Simulation summary

Compound & Symmetry & System & Functional & Remark & Result \\
\hline
wolframite-type ScNbO4 & P2/c & interstitial Cu & r²SCAN & - & interstitial copper binding energy -3.63 eV; volume occupied by a single inserted Cu atom 10.2 Å^3; Δμ_tot of the cell upon incorporation of a single Cu atom 1 μB \\
hexagonal YHf3N4 & P6_3/mmc, #194 & interstitial Cu atom (Cu_i) & r²SCAN & with one N atom pushed out of its site, with the framework broken & interstitial copper binding energy -6.71 eV \\
cubic Ba2FeUO6 & Fm-3m, #225 & interstitial Cu atom (Cu_i) & r2SCAN+U & - & interstitial copper binding energy -3.31 eV; volume occupied by a single inserted Cu atom 18.7 Å^3; Δμ_tot of the cell upon incorporation of a single Cu atom -1 μB \\
orthorhombic Hf2TiN & Immm, #71 & interstitial Cu atom (Cu_i) & r²SCAN & - & interstitial copper binding energy -2.32 eV; volume occupied by a single inserted Cu atom 14.0 Å^3; Δμ_tot of the cell upon incorporation of a single Cu atom 0.00 μB \\
rhombohedral ScWN3 & R3c, #161 & interstitial Cu atom (Cu_i) & r²SCAN & may include the filling of a band & interstitial copper binding energy -2.57 eV \\
rhombohedral FeGa & R-3m, #166 & interstitial Cu atom (Cu_i) & r²SCAN & - & interstitial copper binding energy -1.24 eV; volume occupied by a single inserted Cu atom 14.1 Å^3; Δμ_tot of the cell upon incorporation of a single Cu atom -0.25 μB \\
hexagonal V12Al3C8 & P6_3/mcm, #193 & interstitial Cu atom (Cu_i) & PBEsol & - & interstitial copper binding energy -2.27 eV; volume occupied by a single inserted Cu atom 10.2 Å^3; Δμ_tot of the cell upon incorporation of a single Cu atom 0.00 μB \\
In2Se2S & I41md & interstitial Cu & r2SCAN+rVV10 & may include the filling of a band & interstitial copper binding energy -1.48 eV \\
CoSb2-type IrN2 & - & interstitial Cu atom (Cu_i) & r²SCAN & may include the filling of a band & interstitial copper binding energy -6.81 eV \\
C11b WSi2 & - & interstitial Cu atom (Cu_i) & r²SCAN & - & interstitial copper binding energy -3.33 eV; volume occupied by a single inserted Cu atom 16.5 Å^3; Δμ_tot of the cell upon incorporation of a single Cu atom 0.00 μB \\
triclinic Ni13Pd2 & P-1, #2 & interstitial Cu atom (Cu_i) & r²SCAN & with the framework broken & interstitial copper binding energy -1.13 eV \\
NiPt3Si4 & P21/m & interstitial Cu & r²SCAN & with one Ni atom pushed out of its site, with the framework broken & interstitial copper binding energy -1.42 eV \\
orthorhombic EuMgPd & Pnma, #62 & interstitial Cu atom (Cu_i) & r²SCAN & - & interstitial copper binding energy -1.17 eV; volume occupied by a single inserted Cu atom 18.1 Å^3; Δμ_tot of the cell upon incorporation of a single Cu atom 0.29 μB \\
Mo2GaC MAX phase & P63/mmc & interstitial Cu & r²SCAN & - & interstitial copper binding energy -1.03 eV; volume occupied by a single inserted Cu atom 9.3 Å^3; Δμ_tot of the cell upon incorporation of a single Cu atom 0.00 μB \\
Zr3NbC4 & R-3m & interstitial Cu & r²SCAN & - & interstitial copper binding energy -3.95 eV; volume occupied by a single inserted Cu atom 17.3 Å^3; Δμ_tot of the cell upon incorporation of a single Cu atom 0.00 μB \\
trigonal Bi2Mg4O9 & P-3c1, #165 & interstitial Cu atom (Cu_i) & r²SCAN & may include the filling of a band & interstitial copper binding energy -1.43 eV \\